{"compound": "non-crystalline Al₃O₃N", "system": "one triplet O2 molecule", "method": "rev-vdW-DF2 on r²SCAN+rVV10 geometries", "remark": "not checked against measurements; a learned potential made the glass; the search can miss sites where the gas takes an electron or reacts; in some cells the gas is partly an ion, which semilocal DFT favours, or another electronic state may be lower, or some of the gas's spin passes to the glass", "energy of solution at the energetically preferred site (w.r.t. the free gas, negative means bound, median of 5 model cells) [eV]": 1.22}
{"compound": "monoclinic ZrO2", "space_group": "P21/c", "system": "Cl on O's site next to Sr on Zr's site, charge -1, on the O site with 3 Zr at 2.05 to 2.16 Å, atom: Zr with 6 O at 2.04 to 2.22 Å and 1 Cl at 2.48 Å, 2.5 Å from the defect", "method": "PBEsol ΔSCF on r²SCAN geometries", "remark": "such values missed their lab check, which had only other elements", "ΔE_B(Zr 3d) relative to the perfect crystal [eV]": -0.25}
{"compound": "chromium disilicide", "space_group": "#180", "system": "cleavage along the (0001) plane, C40, Cr–Si/Cr–Si cleavage, interplanar distance 2.10 Å at the cut", "method": "DFT-r2SCAN", "unrelaxed separation energy at an opening displacement of 0.15 Å [J m⁻²]": 0.190, "unrelaxed separation energy at an opening displacement of 0.3 Å [J m⁻²]": 0.628, "unrelaxed separation energy at an opening displacement of 0.45 Å [J m⁻²]": 1.173, "unrelaxed separation energy at an opening displacement of 0.6 Å [J m⁻²]": 1.731, "unrelaxed separation energy at an opening displacement of 0.8 Å [J m⁻²]": 2.393, "unrelaxed separation energy at an opening displacement of 1.05 Å [J m⁻²]": 3.009}
{"compound": "Ca:Hf₀.₅Zr₀.₅O₂, tetragonal P42/nmc, 3.12% cation-site substitution with 1.56% compensating and 1.56% additional uncompensated O-site vacancies", "system": "zero external stress, random alloy modelled by one Zr₁₆Hf₁₅CaO₆₂ SQS", "method": "DFT-HSE06", "remark": "not checked against measurements", "minimum pseudocubic lattice parameter [Å]": 5.076, "intermediate-length cell edge in the pseudocubic setting [Å]": 5.079, "longest pseudocubic lattice parameter [Å]": 5.180}
{"compound": "vacancy on the Si site near the Al₂O₃-on-4H-SiC(0001) interface", "system": "4H-SiC(0001̄)/Al₂O₃, C face, interface 2, 4.0 Å inside the SiC, site coordination 4 C", "method": "TASK", "remark": "one site in one model; shallow levels aren't counted; the defect moves or rebonds away from this site; includes a wider rearrangement of the stack; involves a charge that breaks a bond of the interface's own", "stable charge state in the p-type limit (E_F at the top of the 4H-SiC valence band) [e]": 2, "stable charge state for E_F at the 4H-SiC conduction band minimum [e]": -3}
{"compound": "In-site vacancy near the interface of Al₂O₃ atop In-terminated InP(001)", "system": "3.5 Å into the InP from interface 1, the upper cation-terminated (001) face of InP against Al₂O₃, site bonded to 4 P", "method": "DFT-HSE06", "remark": "one site in one model", "integrated spin density in charge state -2 [Bohr magnetons]": 1, "shortest distance between P atoms on opposite sides of the vacancy, charge state -2 [Å]": 3.72, "highest Hirshfeld atomic spin density, on P, q = -2 [Bohr magnetons]": 0.67}
{"compound": "hafnium(IV) silicate", "space_group": "#141", "system": "Zr_Si", "method": "DFT-r2SCAN", "remark": "the spin is unsure; this charge state isn't settled", "Zr local moment for q = +3 (PAW sphere) [Bohr magnetons]": -0.01}
{"compound": "gaseous (CF3CO)2O", "system": "name: trifluoroacetic anhydride", "method": "binary-encounter-Bethe (BEB) theory on G0W0 levels//ωB97X-D3(BJ)", "remark": "this method missed its lab check", "total electron ionization (EI) cross-section maximum [Å²]": 16.4}